Calculated properties

aqueous cleavage of the Ge-Ge bond of Ge(OH)-Ge at a corner of a ten-atom cage cut from germanium and capped with H, as on a (111) face (a cluster model of germanium) by F⁻, with 3 extra water molecules treated explicitly, 1 mol L⁻¹ etchant, direct pathway involving no adduct by B3LYP-D4/C-PCM (remark: this method missed its lab check; ωB97M-V's barriers for Ge and SiGe are far above those from measured etch rates) → Gibbs free energy at 25 °C of the upper point relative to the lower point (points taken from the ωB97M-V barrier) 145.2 kJ mol⁻¹
Si-O bond cleavage in Si(OSiH3)3-OH by H2O(aq) aided by NH4⁺, with Si(OSiH3)3-OH as a model cluster for SiO2, 3 additional explicit water molecules, 1 M etchant, associative mechanism by B3LYP-D4/C-PCM (remark: this method missed its lab check) → Gibbs free energy at 25 °C of the upper point relative to the lower point (points taken from the ωB97M-V barrier) 99.9 kJ mol⁻¹
the aqueous cleavage of the Ge-O bond of GeH2(SiH3)-OH (a cluster model of SiGe) by water, 3 further explicit waters, in pure water, associative path by B3LYP-D4/C-PCM (remark: this method missed its lab check) → Gibbs free energy at 25 °C of the upper point relative to the lower point (points taken from the ωB97M-V barrier) 94.0 kJ mol⁻¹
Zr–O bond cleavage in Zr(OH)3-OZr(OH)3 (a cluster model of ZrO2) by HF2⁻ in aqueous solution, with 3 extra explicit water molecules and 1 M etchant, route where the new group first attaches to the metal by B3LYP-D4/C-PCM (remark: this method missed its lab check; the metal has fewer neighbors than in many solids, so may react far more easily than its film; the metal may hold too few waters; ωB97M-V's barriers on metals are below measured ones; forms with a further bridge, which can be much lower, were left out) → Gibbs free energy at 25 °C of the upper point relative to the lower point (points taken from the ωB97M-V barrier) 53.1 kJ mol⁻¹
oxalic-acid-induced rupture of the Al-N linkage in the Al(OH)2(H2O)-NHAl(OH)2(H2O) cluster (a model of AlN) in aqueous solution, with 3 extra explicit water molecules and 1 M etchant, route where the new group first attaches to the metal by B3LYP-D4/C-PCM (remark: this method missed its lab check; the metal has fewer neighbors than in many solids, so may react far more easily than its film; the metal may hold too few waters; ωB97M-V's barriers on metals are below measured ones; forms with a further bridge, which can be much lower, were left out) → Gibbs free energy at 25 °C of the upper point relative to the lower point (points taken from the ωB97M-V barrier) 85.4 kJ mol⁻¹
aqueous oxidation of the Ge-Ge bond of GeH3-GeH3 (a cluster model of germanium) by H2SO5, extra explicit H2O: 3, etchant: 1 M and preassociated, oxidation: single-step by B3LYP-D4/C-PCM (remark: this method missed its lab check; B3LYP-D4 and ωB97M-V disagree, so the saddle may be misplaced; ωB97M-V's barriers for Ge and SiGe are far above those from measured etch rates) → Gibbs free energy at 25 °C of the upper point relative to the lower point (points taken from the ωB97M-V barrier) 117.9 kJ mol⁻¹
the aqueous cleavage of the Si-Ge bond of SiF3-Ge(SiH3)3 (a cluster model of SiGe) by OH⁻, 3 further explicit waters, etchant at 1 mol/L, associative path by B3LYP-D4/C-PCM (remark: this method missed its lab check; rough, as its top isn't a saddle; ωB97M-V's barriers for Ge and SiGe are far above those from measured etch rates) → Gibbs free energy at 25 °C of the upper point relative to the lower point (points taken from the ωB97M-V barrier) 35.7 kJ mol⁻¹
the aqueous oxidation of the Si-Ge bond of Si(GeH3)(OH)2-GeH3 (a cluster model of SiGe) by H2SO5, 3 further explicit waters, etchant at 1 mol/L, its parts already together, multistep oxidation by B3LYP-D4/C-PCM (remark: this method missed its lab check; ωB97M-V's barriers for Ge and SiGe are far above those from measured etch rates) → Gibbs free energy at 25 °C of the upper point relative to the lower point (points taken from the ωB97M-V barrier) 63.7 kJ mol⁻¹
Si-Ge bond breaking by H2O in the water-solvated Si(OH)F2-GeH3 cluster model of SiGe, associative pathway in pure water, 3 extra explicit H2O by B3LYP-D4/C-PCM (remark: this method missed its lab check; ωB97M-V's barriers for Ge and SiGe are far above those from measured etch rates) → Gibbs free energy at 25 °C of the upper point relative to the lower point (points taken from the ωB97M-V barrier) 79.3 kJ mol⁻¹
H3PO4 attack on a Zr(OH)F2-OZr(OH)3 cluster representing ZrO2 with Zr–O bond rupture in aqueous medium, with 3 extra explicit water molecules and 1 M etchant, route where the new group first attaches to the metal by B3LYP-D4/C-PCM (remark: this method missed its lab check; the metal has fewer neighbors than in many solids, so may react far more easily than its film; the metal may hold too few waters; ωB97M-V's barriers on metals are below measured ones; forms with a further bridge, which can be much lower, were left out) → Gibbs free energy at 25 °C of the upper point relative to the lower point (points taken from the ωB97M-V barrier) 72.7 kJ mol⁻¹
the aqueous cleavage of the Si-O bond of Si(OH)3-OAl(OH)3⁻ (a cluster model of a silicate of Al) by F⁻, 3 further explicit waters, etchant at 1 mol/L, associative path by B3LYP-D4/C-PCM (remark: this method missed its lab check; continuum solvation is poor at so high a charge; the metal has fewer neighbors than in many solids, so may react far more easily than its film; the metal may hold too few waters; forms with a further bridge, which can be much lower, were left out) → Gibbs free energy at 25 °C of the upper point relative to the lower point (points taken from the ωB97M-V barrier) 100.0 kJ mol⁻¹
oxidation by H2O2(aq) combined with F⁻ of the silicon-germanium bond in the SiH2(OH)-GeH3 cluster used to model SiGe, 3 more explicit waters, c(etchant) = 1 mol/L, etchant preassembled, oxidation in multiple steps by B3LYP-D4/C-PCM (remark: this method missed its lab check; ωB97M-V's barriers for Ge and SiGe are far above those from measured etch rates) → Gibbs free energy at 25 °C of the upper point relative to the lower point (points taken from the ωB97M-V barrier) 58.4 kJ mol⁻¹